Calculated properties

binary-encounter-Bethe (BEB) theory on G0W0 levels//ωB97X-D3(BJ) gives gaseous GaH2(OSiMe3) (name: dihydrido(trimethylsiloxo)gallium) (remark: not checked against measurements) a total electron impact ionisation cross-section at 12 eV of 0.430 Å², a total electron impact ionisation cross-section at 15 eV of 2.25 Å², a total electron impact ionisation cross-section at 20 eV of 6.62 Å², a total electron impact ionisation cross-section at 30 eV of 12.6 Å², a total electron impact ionisation cross-section at 50 eV of 17.4 Å² and a total electron impact ionisation cross-section at 70 eV of 18.4 Å². PBEsol ΔSCF on r²SCAN+rVV10 geometries predicts that a surface Si atom (bonded to O and 2 Si, and to O of the adsorbate; 1.4 Å below the adsorbate-free surface's top heavy atom) beside reacted Co(CO)3(NO) (turned into C3HCoNO4 (with H from the slab, on Si)) on dimerized Si(100) (2×1) fully covered by OH/H pairs, one per dimer, with the OH groups in line along one side of the row (coverage 0.85 per nm²) (remark: its lab check passed, but had no case like this; the surface is metastable, as it has a lower form; other products may be lower) has a Si 2p3/2 BE (vs. E_vac of the adsorbate-free surface, one-point calibration to experiment) of 105.15 eV and a ΔE_B(Si 2p3/2) relative to the substrate line of 1.44 eV. r²SCAN+rVV10//rev-vdW-DF2 predicts that CCCHCHO* → CHCHCC* + O* on Rh(100) (remark: the same calculation in rev-vdW-DF2 missed its lab check) has an E_a from the adsorbed reactant of 1.25 eV. PBEsol (partly with r²SCAN force constants) + T-matrix and Boltzmann transport predicts that W on C's site in 4H-SiC (P63mc) (4H polytype, hexagonal (h) C site, charge +2, W relaxed off the site, like an interstitial beside a vacancy, no free-carrier scattering, 1e20 defects/cm³, averaged over directions) (remark: the same calculation in r2SCAN missed its lab check on dopants that give free carriers; the defect's scattering is probably a little low; from a small supercell, whose images affect the defect strongly) has a lattice thermal conductivity (T = 300 K, boundary mean free path Λ_b = 20 nm) of 19.1 W/mK, a lattice thermal conductivity (T = 300 K, boundary mean free path Λ_b = 100 nm) of 31.8 W/mK and a lattice thermal conductivity (T = 300 K, boundary mean free path Λ_b = 1000 nm) of 42.0 W/mK. HSE06 ΔSCF on r²SCAN+rVV10 geometries predicts that an N atom (bonded to 2 C, and to Hf of the surface) of intact adsorbed pyridine on monoclinic HfO2(001) hydroxylated to 7.6 bridged OH groups/nm² (coverage 0.95 per nm²) (remark: not checked against measurements) has a core-level binding-energy shift of N 1s with respect to N bonded to 2 C in pyridine vapor of 0.42 eV. r²SCAN+rVV10 on rev-vdW-DF2 geometries predicts that an ordered monolayer of the phosphonic acid C12H27O3P (R-PO(OH)2 → RPO3H* + ½ H2, R = dodecyl) on pristine Pd(111) (3.81 molecules per nm², 1 per cell) (remark: not checked against measurements; r2SCAN+rVV10's magnetism here may be an artefact) has a SAM formation energy per molecule vs the unfunctionalized surface and gas-phase precursor (negative if exothermic) of -2.22 eV and a work function of the unfunctionalized surface of 5.33 eV. ωB97X-D3(BJ) gives the reactant complex of the gas-phase protolysis MoF5 + (CH3)2NNH2 → Mo(CH3N(CH3)NH)F4 + HF (doublet) a ΔS(298 K, 1 bar) relative to separated reactants of -191.3 J/(mol K), a Hirshfeld group charge Q of the atoms originating from the first reactant of -0.26 e and an α minus β electron population on the first reactant's atoms of 0.99. HSE06 on r²SCAN geometries predicts that an O atom (bonded to 2 In and 1 Ga at 1.81 to 2.28 Å) in non-crystalline In-Ga oxide of metal composition In:Ga = 2:1 (defect-free, quenched sample 8) (remark: such values missed their lab check; a learned potential made the glass) has a ¹⁷O quadrupolar coupling constant C_Q of 5.24 MHz. HSE06 on r²SCAN geometries predicts that an In atom (bonded to 5 O at 2.05 to 2.18 Å) in amorphous In-Zn oxide (In:Zn = 5:1) (defect-free, quenched sample 5) (remark: such values missed their lab check, which had only other elements; a learned potential made the glass) has a C_Q (e²qQ/h) of ¹¹⁵In of 202 MHz. PBEsol (partly with r²SCAN force constants) + T-matrix and Boltzmann transport gives F on Se's site in zinc-blende ZnSe (F-43m) (charge +1, F relaxed off the site, no free-carrier scattering, 1e20 defects/cm³) (remark: the same calculation in r2SCAN missed its lab check on dopants that give free carriers; the defect's scattering is probably a little low; rough, as a distortion around the defect is nearly unstable) an average defect scattering rate of 0.5 THz phonons from the force-constant difference alone of 0.78 ns⁻¹, an average defect scattering rate of 1 THz phonons from the force-constant difference alone of 91 ns⁻¹, an average defect scattering rate of 1.5 THz phonons from the force-constant difference alone of 65 ns⁻¹, an average defect scattering rate of 2 THz phonons from the force-constant difference alone of 54 ns⁻¹ and an average defect scattering rate of 3 THz phonons from the force-constant difference alone of 44 ns⁻¹. harmonic transition-state theory on rev-vdW-DF2 predicts that SiH4* + Br* → SiH3* + HBr* on the Si-terminated (10-11) surface of hexagonal MoSi2 (remark: this method missed its lab check on barriers; the surface itself rearranges) has a log10 of the forward reaction rate per site in s⁻¹ at unit coverages and 200 °C of -5.7, a log10 of the forward reaction rate per site in s⁻¹ at unit coverages and 300 °C of -2.6 and a log10 of the forward reaction rate per site in s⁻¹ at unit coverages and 400 °C of -0.5. rev-vdW-DF2 gives the band of the La-O stretch of OH bonded to La (one mode per cell) at the reacting site before the step La-O-H* + HfCl4 → La-O-HfCl3* + HCl (earlier: LaCp3 binds at O-H and loses Cp as CpH, then H2O replaces the grafted group's Cp with OH, releasing CpH (twice)) on Q³ α-cristobalite SiO2(101) surface (4.9 SiOH nm⁻²) (1.6 nm² cell) (remark: such values missed their lab check in r2SCAN+rVV10; other bonds also changed, which the equation doesn't show; less sure, as it couples to atoms that were held) a harmonic frequency of 525 cm⁻¹. HSE06 on r²SCAN geometries gives one additional Co atom in an sp²-bonded amorphous BN network (mean over cells' lowest sites) (remark: not checked against measurements; the glass is a bond-switching model; charge or spin leaves the guest in some cells) an ε(2+/+) − E_v of 1.39 eV. ωB97M-V/SMD//B3LYP-D4 gives the first transition state in the aqueous cleavage of the Si-C bond of Si(OH)-CH2 at a corner of the cage Si4(CH2)6, whose other corners bear H (a cluster model of SiC) by OH⁻ (3 further explicit waters, etchant at 1 mol/L, associative path; at this point: Si-O forms) a Si–C(leaving group) Wiberg bond index of 0.80, an intrinsic atomic orbital (IAO) charge on the Si center of 1.52 e, a leaving C atom charge (IAO) of -1.08 e and a WBI of the forming Si–O bond of 0.23. LAK on r²SCAN geometries gives the F-43m CdTe host with chlorine incorporated at 6.25% of the tellurium lattice positions (9.0×10²⁰ cm⁻³) (periodic array of neutral dopants, at the undoped r2SCAN+rVV10 lattice, no spin-orbit coupling) (remark: the same calculation in HSE06 missed its lab check; the sampled k-points may miss some valleys) an optical band gap widening (undoped host, same electron concentration, jellium background) of 1.199 eV, an optical effective mass m*_opt of the dopant-free host with as many extra electrons and a uniform neutralizing background of 0.363 m_e and a bare plasma frequency ω_p of the dopant-free host with equally many electrons in jellium of 1.85 eV. r2SCAN meta-GGA gives an O atom (bonded to 1 In, 1 Ga and 2 Zn; 3.78 Å from the defect) at two interstitial H from a split H2 (charge 0; as one H on metal and a hydroxyl; the metals nearest to either H are Zn at 1.7 Å, Zn at 1.8 Å, Zn at 2.2 Å, In at 2.6 Å and In at 2.8 Å) in amorphous In-Ga-Zn-O (In:Ga:Zn = 2:1:3) (remark: such values missed their lab check; a learned potential made the glass) a ¹⁷O quadrupolar coupling constant C_Q of -3.09 MHz and an electric field gradient asymmetry parameter of 0.52.